Within GGA-PBEsol, Al2PAs (P-4m2) is found to have an orientationally averaged effective hole mass (harmonic average) of 0.282 m0.
Within revTPSS, SnSi2O6 (C2) (-0.8% biaxial strain in the (001) plane) is found to have an orientationally averaged effective hole mass (harmonic average) of 2.924 m0, a strain energy per atom of 0.876 meV/atom and a mean in-plane stress σ$_∥$ (positive = tensile) of -0.448 GPa.